| crystal | space group | case | theory | remark | result |
|---|---|---|---|---|---|
| B$_2$O$_6$PbSn | R$\bar{3}$ | - | hybrid DFT (HSE06) | - | formation energy -2.06 eV per atom |
| AgCo$_2$Cu$_4$Ti | Pmm2 | - | DFT (r2SCAN) | - | magnetic moment 0.28 μB per atom |
| AuCu$_2$GaLu$_4$ | R$\bar{3}$m | - | vdW-DF | - | density of states within about 0.2 eV of the Fermi level 0.603 states/eV per atom |
| O$_{12}$Sc$_6$Te | R$\bar{3}$ | under 8 GPa pressure | evGW@r2SCAN | - | theoretical band gap 7.04 eV |
| CoFe$_3$Pd$_3$ | R3m | - | DFT (r2SCAN) | - | density of states within about 0.2 eV of the Fermi level 0.754 states/eV per atom; spin polarisation near the Fermi level -65.74 %; largest spin moment on one atom 3.250 μB |
| SrNiO2 | P4/mmm | - | v2-sregTM | - | magnetic moment 0.14 μB per atom |
| Sr2BaAsPO8 | R3m | - | DFT (r2SCAN) | - | volume 13.9 Å³ per atom |
| Au$_3$NiTi$_4$ | P4/mmm | - | DFT-PBEsol | - | density of states within about 0.2 eV of the Fermi level 1.258 states/eV per atom |
| Mg$_2$P$_2$Zn | Ibam | - | vdW-DF2 | doubtful: the gap is so narrow that the bands may be crossed or inverted | theoretical smallest direct gap 0.113 eV |
| Mg$_2$Ni$_3$Pt$_3$ | Pmmm | in the Pt$_3$Ni$_3$Zn$_2$ lattice | hybrid DFT (HSE06) | - | density of states within about 0.2 eV of the Fermi level 0.297 states/eV per atom; spin polarisation near the Fermi level -33.88 %; largest spin moment on one atom 0.980 μB |
| GeHfTi | P4/nmm | under biaxial strain of +3% in the (110) plane | rMS-RPBEl | - | volume 18.5 Å³ per atom |
| ordered PbSe$_{0.8}$Te$_{0.2}$ | Immm | - | PET-OMat-S (machine-learned potential) | without LO-TO splitting | highest zone-center phonon 136 cm⁻¹ |
| CoPdPt$_2$ | P4/mmm | spin-parallel state | OFR2 | - | largest spin moment on one atom 2.025 μB |
| CuMo$_5$ | C2/m | - | DFT (r2SCAN) | - | formation energy 0.33 eV per atom |
| Au$_8$NbW | P4/m | - | DFT (r2SCAN) | - | density of states within about 0.2 eV of the Fermi level 0.937 states/eV per atom |
| C$_2$PbSi | Pmm2 | in the SnSiC$_2$ lattice | DFT (LDA) | doubtful | mean Fermi velocity 6.918 10⁵ m/s |
| Mn$_2$O$_6$TiZn | R3 | under biaxial strain of +0.75% in the (0001) plane | hybrid DFT (HSE06) | - | volume 10.4 Å³ per atom |
| B$_3$ReU | P6$_3$/mmc | +0.8% strain applied along the [11$\bar{2}$0] axis | MACE-MPA-0 (machine-learned potential) | - | lowest optical phonon at the zone centre (negative if imaginary) 106.6 cm⁻¹ |
| AlGaNp | P6/mmm | under biaxial strain of +2.4% in the (0001) plane | PBEsol+SOC | - | magnetic moment 1.06 μB per atom |
| CuGaOS | R3m | - | SOGGA11-X | - | theoretical smallest direct gap 3.159 eV |
| KLaFeCl6 | P312 | - | SevenNet-l3i5 (machine-learned potential) | - | shear modulus (Hill average) 4.71 GPa; Young's modulus (Hill average) 12.76 GPa; elastic constant C11 26.92 GPa; elastic constant C12 17.05 GPa; elastic constant C13 9.40 GPa; elastic constant C33 15.23 GPa |
| MgSnN$_2$ (magnesium tin nitride) | R$\bar{3}$m | - | DFT (r2SCAN) | - | elastic constant C13 55.36 GPa; elastic constant C33 365.5 GPa; elastic constant C44 106.0 GPa; Poisson's ratio (Hill average) 0.204; longitudinal speed of sound in a polycrystal 7.450 km/s; transverse speed of sound in a polycrystal 4.541 km/s |
| AgAu$_4$InSn$_2$ | Pmm2 | - | DFT (r2SCAN) | doubtful: it relaxed to a cell whose proportions differ from the given one's by over 8% | density of states within about 0.2 eV of the Fermi level 0.373 states/eV per atom |
| AgLaSe$_3$Sr | C2/m | - | PET-OMAD-S (machine-learned potential) | - | volume 27.3 Å³ per atom |